{"formula": "IrZnIn2(11-20) surface", "sg": "P6_3/mmc, no. 194", "case": "11.1 Å thick", "xc": "r2SCAN meta-GGA", "specific surface energy [J m-2]": 1.07}
{"formula": "TiAs(001) surface", "sg": "P2_13, no. 198", "case": "10.0 Å thick", "xc": "r2SCAN meta-GGA", "specific surface energy [J m-2]": 1.13}
{"formula": "Pt4PdZn5(101) surface", "sg": "P4/mmm, no. 123", "case": "11.2 Å thick", "xc": "DFT (PBEsol)", "specific surface energy [J m-2]": 1.96}
{"formula": "CrIr4", "sg": "I4/m", "case": "(001) surface, 9.4 Å film", "xc": "MACE-MPA-0 (machine-learned potential)", "specific surface energy [J m-2]": 2.65}
{"formula": "VCo2NiSi5(11-20) surface", "sg": "P3m1, no. 156", "case": "5.6 Å thick", "xc": "SevenNet-0 (machine-learned potential)", "remark": "doubtful: the cells may differ in a second way, such as a distortion that only some of them made, so their differences needn't come from the stated change", "specific surface energy [J m-2]": 1.42}
{"formula": "Ti2Ag3", "sg": "P4/nmm", "case": "(110) surface, 4.7 Å film", "xc": "r2SCAN meta-GGA", "specific surface energy [J m-2]": 1.32}
{"formula": "ordered Rb0.5Na2.5As(010) surface", "sg": "Immm, no. 71", "case": "13.4 Å thick", "xc": "DFT (PBEsol)", "specific surface energy [J m-2]": 0.27}
{"formula": "PbSnSSe(010) surface", "sg": "Cm, no. 8", "case": "6.3 Å thick", "xc": "r2SCAN+SOC", "remark": "doubtful: it includes the strain energy of another functional's geometry", "specific surface energy [J m-2]": 0.36}
{"formula": "TaW3Mo4(100) surface", "sg": "Immm, no. 71", "case": "7.9 Å thick", "xc": "DFT (PBEsol)", "specific surface energy [J m-2]": 3.89}
{"formula": "Cu5Zn2Al", "sg": "I4/mmm", "case": "(100) surface, 5.6 Å film", "xc": "DFT-LDA", "remark": "doubtful: it includes the strain energy of another functional's geometry", "specific surface energy [J m-2]": 2.16}
{"formula": "Y4InSe3", "sg": "I4/mmm", "case": "(100) surface, 14.5 Å film", "xc": "r2SCAN+rVV10", "specific surface energy [J m-2]": 0.80}
{"formula": "TiPo(10-10) surface", "sg": "P6_3/mmc, no. 194", "case": "12.9 Å thick", "xc": "MS1", "remark": "doubtful: it includes the strain energy of another functional's geometry", "specific surface energy [J m-2]": 0.10}
{"formula": "ordered GeSe0.5Te0.5(11-20) surface", "sg": "R3m, no. 160", "case": "6.1 Å thick", "xc": "r2SCAN meta-GGA", "specific surface energy [J m-2]": 0.35}
{"formula": "PdNiSn4", "sg": "P4/mmm", "case": "(101) surface, 7.3 Å film", "xc": "r2SCAN meta-GGA", "specific surface energy [J m-2]": 0.59}
{"formula": "Ca3YHf2As6(010) surface", "sg": "C2/m, no. 12", "case": "11.9 Å thick", "xc": "HSE06 hybrid DFT", "remark": "doubtful: it includes the strain energy of another functional's geometry", "specific surface energy [J m-2]": 1.11}
{"formula": "Mg3V2O8(0001) surface", "sg": "R-3m, no. 166", "case": "13.7 Å thick", "xc": "DFT (PBEsol)", "specific surface energy [J m-2]": 1.61}